[r2SCAN+rVV10] tetragonal BaO7Ta2Tl2 (No. 139): magnetization M = 0.00 μB per atom